Crystal; Space group; System; Method; Remark; Result
CaV₂TcO₈; #12; start: r²SCAN; spin-polarised G₀W₀@r2SCAN (with r2SCAN+U's spin-orbit coupling added); -; "band gap by G0W0 from r2SCAN with spin-orbit coupling 2.69 eV; splitting of the conduction edge between the spins by G0W0 from r2SCAN with spin-orbit coupling 0.00 eV; margin from the conduction edge up to the lowest empty d level by G0W0 from r2SCAN with spin-orbit coupling 0.00 eV"
Ti₃Nb₂Mn₅; #123; -; r2SCAN meta-GGA; -; "largest atomic moment 2.30 μB; magnetisation 0.20 T; size of the spin polarisation at Fermi level 54 %"
SmFe₄Al₈; #1; -; r2SCAN meta-GGA; -; volume 15.0 Å³/atom
perovskite MgNi₃C; -; -; r2SCAN meta-GGA; -; energy of formation -0.11 eV/atom
MnRhGa; #156; -; r2SCAN meta-GGA; -; volume 14.0 Å³/atom
KTlBiF₆(21̄1̄2) surface; #159; -; r2SCAN meta-GGA; perhaps lowered by a distortion; surface energy 0.39 J/m2
V3Mn2C2; I4/mmm; -; r2SCAN meta-GGA; -; "largest atomic moment 2.61 μB; magnetisation 0.59 T; size of the spin polarisation at Fermi level 26 %"
Sr₆C; #12; -; r2SCAN meta-GGA; -; "density 2.74 g/cm³; cohesive energy 2.64 eV/atom; states at Fermi level 0.41 per eV per atom"
Ti₂Si₅; #51; -; r2SCAN meta-GGA; -; net moment 0.00 μB/atom
Ti2O3(SO4); C2/c; -; r2SCAN+rVV10; -; computed least direct gap 2.93 eV
VRhGa2; Imma; -; r2SCAN meta-GGA; -; volume 14.0 Å³/atom
LaYRhAl₄Si₂; #107; -; r2SCAN meta-GGA; -; energy of formation -0.76 eV/atom
SrMgIn₂O₅; #4; -; r2SCAN meta-GGA; -; net moment 0.00 μB/atom
In₂Sb₂Te₃; #166; -; HSE06 hybrid DFT; -; computed band gap 0.00 eV
CsRbCu4F12; I-4m2; (100) surface; r2SCAN+rVV10; -; surface energy 0.63 J/m2
HfMnAs; Pnma; (101) surface; r2SCAN meta-GGA; -; surface energy 1.81 J/m2